| crystal | method | remark | upper bound on the rate constant as log10(k/s⁻¹), 300 °C, 100 Pa N2 |
|---|---|---|---|
| gas-phase reaction Al(CH3CH(CH2)CH3)2(CH2CHCH2) → Al(CH3CH(CH2)CH3)(CH2CHCH2) + CH3CH(CH2)CH3 | a collision-limit estimate on r²SCAN-D4//PBE0-D3(BJ) with Lindemann falloff | not checked against measurements | -4.6 |
| gas-phase reaction AlH(N(CH3)2)2 → AlH(N(CH3)2)(CH3N) + CH3 | a collision-limit estimate on CCSD(T)//PBE0-D3(BJ) with Lindemann falloff | not checked against measurements | -13.2 |
| gas-phase reaction Sc(MeCp)3 → Sc(cyclo[C(CH2)CHCHCHCH])(MeCp) + cyclo[C(CH3)CHCH2CHCH] | transition-state theory on PBE0-D3(BJ) with Lindemann falloff | the same calculation in ωB97M-V missed its lab check on main-group rates; the saddle lies below the separated products; a bond opens before this saddle, over an unknown barrier | -2.7 |
| gas-phase reaction Si(CH3)3(N(C(CH3)(NCH(CH3)2))(CH(CH3)2)) → Si(CH3)3(N(C(CH3)(N))(CH(CH3)2)) + CH3CHCH3 | a collision-limit estimate on ωB97M-V//PBE0-D3(BJ) with Lindemann falloff | not checked against measurements | -7.7 |